First-principles data

According to r2SCAN meta-GGA, TiMnP (space group P6̄2m, no. 189) has a CIELAB lightness L* of 78, a CIE 1976 a* coordinate of 1, a CIELAB b* of 3 and a CIELAB chroma C* of 3. At the r2SCAN meta-GGA level, Au₈Sb (space group I4/mmm, no. 139) shows a CIELAB lightness L* of 87, a CIE 1976 a* coordinate of 1, a CIELAB b* of 11 and a CIELAB chroma C* of 11. According to r2SCAN meta-GGA, ScPd₅Si (space group P4/mmm, no. 123) has a CIELAB lightness L* of 82, a CIE 1976 a* coordinate of -3, a CIELAB b* of 1 and a CIELAB chroma C* of 3. According to r2SCAN meta-GGA, YCo₂B₂C (space group I4/mmm, no. 139) has a CIELAB lightness L* of 81, a CIE 1976 a* coordinate of -2, a CIELAB b* of 4 and a CIELAB chroma C* of 5. At the r2SCAN meta-GGA level, NiRhIn₂ (space group P4/mmm, no. 123) shows a CIELAB lightness L* of 73, a CIE 1976 a* coordinate of -1, a CIELAB b* of 7 and a CIELAB chroma C* of 7. At the r2SCAN meta-GGA level, VWMo14 (space group Cmmm) shows a CIELAB lightness L* of 81, a CIE 1976 a* coordinate of 1, a CIELAB b* of 0.00 and a CIELAB chroma C* of 1. At the r2SCAN meta-GGA level, Ba₂RhIn₂ (space group C2/m, no. 12) shows a CIELAB lightness L* of 77, a CIE 1976 a* coordinate of 1, a CIELAB b* of 5 and a CIELAB chroma C* of 5. At the r2SCAN meta-GGA level, Ca₃Pd₃Ga₂ (space group Cmcm, no. 63) shows a CIELAB lightness L* of 84, a CIE 1976 a* coordinate of -3, a CIELAB b* of 12 and a CIELAB chroma C* of 12. At the r2SCAN meta-GGA level, Nb₂Ni₃Ir₃ (space group Pmmm, no. 47) shows a CIELAB lightness L* of 84, a CIE 1976 a* coordinate of -1, a CIELAB b* of 2 and a CIELAB chroma C* of 2. According to r2SCAN meta-GGA, PtInSb (space group F4̄3m, no. 216) has a CIELAB lightness L* of 75, a CIE 1976 a* coordinate of -1, a CIELAB b* of -9 and a CIELAB chroma C* of 9. According to r2SCAN meta-GGA, Sc₃Ag₂In (space group P4/mmm, no. 123) has a CIELAB lightness L* of 74, a CIE 1976 a* coordinate of 2, a CIELAB b* of 6 and a CIELAB chroma C* of 6. At the r2SCAN meta-GGA level, Sc₂InSn (space group P4/mmm, no. 123) shows a CIELAB lightness L* of 75, a CIE 1976 a* coordinate of -1, a CIELAB b* of -3 and a CIELAB chroma C* of 3. At the r2SCAN meta-GGA level, Pd5Pt4 (space group I4/mmm) shows a CIELAB lightness L* of 91, a CIE 1976 a* coordinate of -1, a CIELAB b* of 6 and a CIELAB chroma C* of 6. At the r2SCAN meta-GGA level, Cu₃Si (space group Fm3̄m, no. 225) shows a CIELAB lightness L* of 74, a CIE 1976 a* coordinate of -5, a CIELAB b* of -8 and a CIELAB chroma C* of 10. At the r2SCAN meta-GGA level, Sc4Rh2PdCu (space group R-3m) shows a CIELAB lightness L* of 73, a CIE 1976 a* coordinate of 4, a CIELAB b* of 19 and a CIELAB chroma C* of 19. At the r2SCAN meta-GGA level, ScPdPtAg (space group Pmmm, no. 47) shows a CIELAB lightness L* of 83, a CIE 1976 a* coordinate of 0.00, a CIELAB b* of 0.00 and a CIELAB chroma C* of 1.